Calculations on Ba<sub>3</sub>ZrSn<sub>2</sub>O<sub>9</sub> in Cmmm, No. 65 (in the Ba<sub>3</sub>ZrTi<sub>2</sub>O<sub>9</sub> lattice) with vdW-DF-cx yield a calculated E<sub>g</sub> of 2.73 eV.

With SevenNet-0 (machine-learned potential), we obtain for Sb<sub>2</sub>Ti<sub>2</sub>O<sub>7</sub> in Fd-3m, No. 227 (remark: without LO-TO splitting) a maximum zone-center phonon frequency (no LO-TO splitting) of 692 cm^-1.

Calculations on Sc<sub>3</sub>BPb in Pm-3m, No. 221 with DFT (LDA) yield a v<sub>L</sub> (polycrystal) of 5.545 km s⁻¹, a transverse sound velocity v<sub>t</sub> of the polycrystalline aggregate of 3.487 km s⁻¹ and a Θ<sub>D</sub> (elastic) of 427.6 K.

With DFT-PBEsol, we obtain for a 2D sheet of WMoSe<sub>4</sub> a lattice parameter a of 3.270 Å, a b-axis length of 5.664 Å, an average distance from each atom to its closest neighbor of 2.518 Å, a thickness t measured between outermost atomic centres of 3.335 Å, a shortest center-to-vertex distance in the W coordination polyhedron of 2.517 Å and a distance from W to its farthest first-shell neighbor of 2.521 Å.

With DFT-HSE06, we obtain for O2-LiCoO2 in P63mc (-2.25% biaxial strain in the (0001) plane, other dimensions held) a calculated E<sub>g</sub>^dir of 4.258 eV.

Calculations on AuMg in P6<sub>3</sub>/mmc, No. 194 with DFT-r2SCAN yield a ΔH<sub>f</sub> of -0.48 eV atom⁻¹.

Calculations on CCdTS (Cu<sub>2</sub>CdSnS<sub>4</sub>) in P-3m1, No. 164 (at 5 GPa) with PBE+D3(BJ) (remark: doubtful) yield a density of states at the Fermi level of 0.564 states/eV per atom.

With PBEsol+SOC, we obtain for TiPdSi<sub>2</sub> in P2<sub>1</sub>/m, No. 11 (-1.2% equibiaxial strain in (100)) a density of electronic states g(E) within roughly 0.2 eV on either side of the Fermi level of 0.330 states/eV per atom.

Calculations on a 2D sheet of WZrS<sub>4</sub> (in the WMoS<sub>4</sub> lattice) with DFT-PBEsol yield a work function φ of 5.33 eV.

With DFT-PBEsol, we obtain for MgCdTe<sub>2</sub> in R3m, No. 160 a ΔH<sub>f</sub> of -0.60 eV atom⁻¹.

Calculations on pyrochlore neodymium iridate (+4.5% equibiaxial strain in (001)) with DFT-PBE yield a net magnetic moment μ of 0.56 μ_B/atom.

With BLYP, we obtain for W3CrO12 in Cm (at 5 GPa) an average volume per atom of 13.9 A^3/atom.

With DFT-PBEsol, we obtain for Hg<sub>3</sub>STe<sub>2</sub> in P3m1, No. 156 (+1.5% [0001] uniaxial strain) (remark: without LO-TO splitting) a maximum zone-center phonon frequency (no LO-TO splitting) of 231 cm^-1.

With DFT-r2SCAN, we obtain for cubic strontium stannate (remark: doubtful) a m<sub>h</sub>* (harmonic average over directions) of 1.028 m_0.

Calculations on WVS₃Se in P3m1, no. 156 (uniaxially strained by +3% along [112̄0]) with PBE+D3(BJ) yield an average volume per atom of 18.0 A^3/atom.

Calculations on CsCl-type lithium bromide with DFT (LDA) yield a total energy with respect to the NaCl-type structure of 275.6 meV atom⁻¹.